Compound, Space group, Case, Theory, Volume [Å³/atom]
AlGaHgS3Se, P1, -1% biaxial strain in the (010) plane, SevenNet-l3i5 (machine-learned potential), 24.1
antiperovskite InTi3N, -, -1% biaxial strain in the (001) plane, PBEsol, 14.3
ZnBeGeSiAs4, I-4, -, MACE-MPA-0 (machine-learned potential), 21.4
TiZr2O, C2/c, -, r²SCAN, 16.6